Calculated properties

intermediate in the aqueous oxidation of the Ge-Si bond of Ge(SiH3)2(OH)-SiH3 (a cluster model of SiGe) by peracetic acid, 3 further explicit waters, etchant at 1 mol/L, multistep oxidation; at this point: with the bond whole by B3LYP-D4/C-PCM => distance between the central Ge and the leaving Si 2.415 Å
the second transition state in the aqueous oxidation of the Si-Sn bond of SiH3-SnH3 (a cluster model of SiGeSn) by HO2⁻, 3 further explicit waters, etchant at 1 mol/L, multistep oxidation; at this point: Sn-O forms, Si-Sn breaks, O-O breaks and H transfer by ωB97M-V/SMD//B3LYP-D4 => WBI of the Si–Sn bond to the leaving group 0.70, IAO charge on the central Si atom 0.63 e, IAO atomic charge on the departing Sn atom 0.37 e
zincite (zinc oxide), V_Zn, charge state -2, free-carrier scattering neglected, defect concentration 1 × 10²⁰ cm⁻³, directionally averaged by r2SCAN + T-matrix and Boltzmann transport (remark: this method missed its lab check on dopants that give free carriers; the defect's scattering is probably a little low; a lower structure may have been missed; this charge state may not be the stable one; rough, as an atom is too loosely held to be harmonic) => relative lowering of the 300 K lattice thermal conductivity 53 %, additional thermal resistivity at room temperature 24 m K/kW
Ca2Pd3Ge (R-3m) by r2SCAN meta-GGA (remark: not checked against measurements) => resistivity–mean free path product for transport along a, constant-λ approximation 27.3 ×10⁻¹⁶ Ω m², product of bulk resistivity and electron mean free path for current along c, with constant mean free path 13.8 ×10⁻¹⁶ Ω m², ρλ averaged over directions at constant λ 20.6 ×10⁻¹⁶ Ω m²
low quartz (silica), Mg replacing Si (Mg_{Si}), total magnetization (μB): 0 for q = 0, 1 for q = -1 by DD-r2SCAN + one-dimensional multiphonon theory with HSE06 coupling (remark: it has rearranged away from the named sites; a lower electronic state was found; one vibration describes it poorly; near or past the s-wave limit, so it only shows fast capture; such values missed their lab check badly, and real capture can be far faster) => hole capture cross-section σp at room temperature via direct multiphonon emission, defect charge q = -1 before capture 3.6e-11 cm²
wurtzite aluminum nitride (P63mc), Br replacing N (Br_{N}), direction-averaged, defect charge +2, carrier-phonon scattering not included by PBEsol (partly with r2SCAN force constants) + T-matrix and Boltzmann transport (remark: the same calculation in r2SCAN missed its lab check on dopants that give free carriers; the defect's scattering is probably a little low) => defect concentration nd that lowers κL by 10% at room temperature 2.7e+18 per cm³, defect concentration nd that lowers κL by 50% at room temperature 4.4e+19 per cm³
disilicon dinitride oxide (Cmc21), vacancy-vacancy pair (V_{O}–V_{Si}), charge -1, spin 1/2, about C1 symmetry, nucleus: O with 2 Si at 1.61 to 1.63 Å, 2.79 Å from the atom with the most spin by r2SCAN on HSE06 geometries (remark: in a test radical the isotropic part was over 25% off the all-electron value) => isotropic hyperfine parameter a for ¹⁷O 3.48 MHz, b(¹⁷O) in A∥ = a + 2b -0.23 MHz
reaction cyclo[CH2CH2CH2CHCH]* → cyclo[CH2CH2CHCHCH]* + H* on N-terminated ε-TaN(10-11) by RPBE//rev-vdW-DF2 => activation barrier relative to the adsorbed reactant 0.74 eV, ETS relative to the gas-phase reactant 0.03 eV
Ge in place of one Rh atom in the top plane of the Rh(100) surface by BEEF-vdW on rescaled rev-vdW-DF2 geometries (remark: the same calculation in rev-vdW-DF2 missed its lab check on pure metals) => substitutional formation energy E_form (Ge supplied by solid germanium, Rh removed to solid rhodium) -1.59 eV, E_seg (vs. equivalent site 3.7 Å deep, negative when this site is preferred) -0.98 eV
Si + Sn system (two neutral atoms in free space), lowest state found, referenced to the free atoms by scalar-relativistic LDA (remark: not checked against measurements) => potential energy of interaction with the atoms 0.7 Å apart 466.5 eV, potential energy of interaction with the atoms 0.8 Å apart 282.3 eV, potential energy of interaction with the atoms 0.9 Å apart 172.0 eV, potential energy of interaction with the atoms 1 Å apart 107.3 eV, potential energy of interaction with the atoms 1.1 Å apart 68.65 eV, potential energy of interaction with the atoms 1.2 Å apart 44.59 eV
α-AlF3(01-12) with a single AlF3 ad-unit, reaction Al* + 3 F* + 3 Zn(C2H5)2(g) → Al(C2H5)3(g) + 3 ZnF(C2H5)(g) at the added Al atom (originally bonded to 5 F), cell area 1.92 nm² by r2SCAN+rVV10 (remark: this method missed its lab check on which materials etch) => ΔE_overall per atom removed 5.82 eV
*CH2CHCH2O → *CH2CHCH2 + *O over Ru(0001) by rev-vdW-DF2 => C–O distance in the transition state, breaking bond 1.92 Å, transition-state imaginary-mode wavenumber with immobile slab atoms, sign dropped 467 cm^-1, Q_ads^TS (Bader, net) -0.89 e, ZPE(TS) − ZPE(reactant state) -0.06 eV
N/CoSi2(110) adlayer system with atomic N on the mixed Co/Si termination, A = 1.21 nm² by harmonic free energies on r2SCAN+rVV10//rev-vdW-DF2 (remark: not checked against measurements; rough, and ignores reactions) => equilibrium surface coverage at 300 °C under 10 Pa of N2 0.0 per nm², equilibrium surface coverage at 400 °C under 10 Pa of N2 0.0 per nm²
gas-phase reaction Ru(C2H5)Cp(CO)2 + Si(OH)(OSiH3)3 → RuCp(OH)(CO)2 + Si(OSiH3)3(CH2CH3), second reactant: a molecular model of a lone silanol; surface modeled: silica by ωB97M-V//ωB97X-D3(BJ) (remark: not checked against measurements) => ΔrH(298 K) 130.2 kJ/mol, ΔGr at 1 bar and 100 °C 130.0 kJ/mol, ΔGr at 1 bar and 200 °C 129.8 kJ/mol, ΔGr at 1 bar and 300 °C 129.6 kJ/mol, ΔGr at 1 bar and 400 °C 129.3 kJ/mol
monoclinic hafnium oxide, B at an interstitial site (B_{i}), charge +3, C1 symmetry, local vibrational mode: the highest of 3 by HSE06 at r2SCAN's lattice (remark: its lab check passed, but had no case like this; the structure may be metastable in r2SCAN) => harmonic vibrational frequency 1128 cm^-1
the gas-phase reaction BCl2(NEtMe) → BHCl2 + MeN=CHMe by ωB97M(2)//PBE0-D3(BJ) (remark: not checked against measurements) => ΔH‡ (298 K), one step 248.1 kJ/mol